Calculations on cubic Ca2MgTeO6 (Fm-3m, no. 225) with DFT (PBEsol) yield a formation energy of -2.30 eV per atom.

With MACE-MPA-0 (machine-learned potential), we obtain for Mg4As2O9 (P-3c1) (P-3c1 order with 67% unlike pairs) an energy relative to the P-3c1 order with 50% unlike pairs of 89.10 meV/atom.